* RuCuAl<sub>3</sub> (space group I4mm, No. 107), neutral H interstitial, 25-atom cell: DFT-PBEsol near-Fermi-level density of states (DOS, window half-width ≈ 0.4 eV) 0.330 states/eV per atom
* NbV<sub>2</sub>Ga<sub>2</sub> (space group P4/mbm, No. 127), Fe-for-vanadium substitution, 1 in 12: hybrid DFT (HSE06) near-Fermi-level density of states (DOS, window half-width ≈ 0.4 eV) 0.357 states/eV per atom, spin polarisation in the vicinity of the Fermi level -37.69 %, total magnetization of the cell 9.561 μB, maximum atom-resolved spin moment 2.943 μB
* TaNbMoMn (space group P4mm, No. 99), Cr-for-Mn substitution, 1 in 8: mBEEF near-Fermi-level density of states (DOS, window half-width ≈ 0.4 eV) 0.659 states/eV per atom
* Y<sub>3</sub>AuAl<sub>3</sub>Si<sub>2</sub> (space group P31m, No. 157), neutral native Si interstitial, 27-atom cell: DFT (r2SCAN) near-Fermi-level density of states (DOS, window half-width ≈ 0.4 eV) 0.381 states/eV per atom
* CmPd3 (space group Pm-3m): DFT-PBEsol (remark: doubtful) near-Fermi-level density of states (DOS, window half-width ≈ 0.4 eV) 0.672 states/eV per atom
* Ir2Rh3Co5 (space group P3m1), Fe substituting for Co (site 3 of 5), 20% Fe: AM05 near-Fermi-level density of states (DOS, window half-width ≈ 0.4 eV) 1.307 states/eV per atom, spin polarisation in the vicinity of the Fermi level -9.97 %, total magnetization of the cell 9.343 μB, maximum atom-resolved spin moment 2.503 μB
* IrNi<sub>7</sub> (space group Fm-3m, No. 225), Co-for-Ni substitution (next to 2 Ir and 10 Ni), 1 in 28: DFT (r2SCAN) near-Fermi-level density of states (DOS, window half-width ≈ 0.4 eV) 1.161 states/eV per atom, spin polarisation in the vicinity of the Fermi level -58.61 %, total magnetization of the cell 23.77 μB, maximum atom-resolved spin moment 1.983 μB
* alpha-ThSi2-type lanthanum digermanide (space group I4<sub>1</sub>/amd, No. 141): hybrid DFT (HSE06) near-Fermi-level density of states (DOS, window half-width ≈ 0.4 eV) 0.351 states/eV per atom
* La4GeP2Se (space group P2/m), neutral O interstitial, 32-atom cell: hybrid DFT (HSE06) near-Fermi-level density of states (DOS, window half-width ≈ 0.4 eV) 0.178 states/eV per atom
* ZrTi<sub>2</sub>PdO (space group I4/mcm, No. 140): DFT (LDA) near-Fermi-level density of states (DOS, window half-width ≈ 0.4 eV) 0.818 states/eV per atom
* NbWS<sub>3</sub>Se (space group P1, No. 1): GFN1-xTB (tight binding) near-Fermi-level density of states (DOS, window half-width ≈ 0.4 eV) 0.603 states/eV per atom
* Pd<sub>3</sub>Al (space group I4/mcm, No. 140), Pb-for-Al substitution, 1 in 8: hybrid DFT (HSE06) near-Fermi-level density of states (DOS, window half-width ≈ 0.4 eV) 0.323 states/eV per atom
* Pd3Au8 (space group C2/m), neutral Pd vacancy (next to 11 Au and 1 Pd), 33-atom cell: DFT (r2SCAN) near-Fermi-level density of states (DOS, window half-width ≈ 0.4 eV) 0.300 states/eV per atom
* monoclinic Ba8AuN2 (space group C2/m), Sr atom occupying a Ba lattice site (SrBa) (6-fold site), 12.5% Sr substitution: hybrid DFT (HSE06) near-Fermi-level density of states (DOS, window half-width ≈ 0.4 eV) 0.685 states/eV per atom
* TaWN (space group P4/nmm): DFT (r2SCAN) near-Fermi-level density of states (DOS, window half-width ≈ 0.4 eV) 0.263 states/eV per atom, VRH shear modulus G 192.3 GPa, E<sub>Hill</sub> 484.9 GPa, single-crystal elastic constant C11 622.7 GPa, single-crystal elastic constant C12 222.8 GPa, single-crystal elastic constant C13 201.8 GPa
* Pt<sub>2</sub>Ga<sub>2</sub>Al (space group P-3m1, No. 164), Si-for-Ga substitution, 1 in 18: HISS near-Fermi-level density of states (DOS, window half-width ≈ 0.4 eV) 0.151 states/eV per atom
* SrPd<sub>4</sub>Si<sub>2</sub> (space group P4<sub>2</sub>/mnm, No. 136), neutral native Pd interstitial, 28-atom cell: r2SCAN+rVV10 near-Fermi-level density of states (DOS, window half-width ≈ 0.4 eV) 0.367 states/eV per atom
* L12 VCo<sub>3</sub>, Zr-for-vanadium substitution, 1 in 8: hybrid DFT (HSE06) near-Fermi-level density of states (DOS, window half-width ≈ 0.4 eV) 0.311 states/eV per atom
* CoPd (space group P-6m2, No. 187), Al-for-Co substitution (next to 9 Co and 3 Pd), 25% Al: DFT (r2SCAN) near-Fermi-level density of states (DOS, window half-width ≈ 0.4 eV) 0.755 states/eV per atom, spin polarisation in the vicinity of the Fermi level -55.75 %, total magnetization of the cell 6.771 μB, maximum atom-resolved spin moment 2.256 μB
* ordered Sn<sub>0.5</sub>Si<sub>2.5</sub>C (space group Pmm2, No. 25): DFT (r2SCAN) near-Fermi-level density of states (DOS, window half-width ≈ 0.4 eV) 0.255 states/eV per atom
* Y<sub>3</sub>Au<sub>2</sub>Al<sub>7</sub> (space group R-3m, No. 166): DFT (r2SCAN) near-Fermi-level density of states (DOS, window half-width ≈ 0.4 eV) 0.348 states/eV per atom
* D022 TaPd3 (space group I4/mmm), Re substituting for Pd (site 2 of 2), 3.7% Re: r2SCAN+SOC near-Fermi-level density of states (DOS, window half-width ≈ 0.4 eV) 0.463 states/eV per atom
* Zr<sub>5</sub>C<sub>4</sub>N (space group C2/m, No. 12), neutral C vacancy (site 1 of 2), 30-atom cell: r2SCAN+SOC near-Fermi-level density of states (DOS, window half-width ≈ 0.4 eV) 0.221 states/eV per atom
* ScHf<sub>2</sub>Ga<sub>9</sub> (space group P4/mmm, No. 123): DFT-PBEsol near-Fermi-level density of states (DOS, window half-width ≈ 0.4 eV) 0.333 states/eV per atom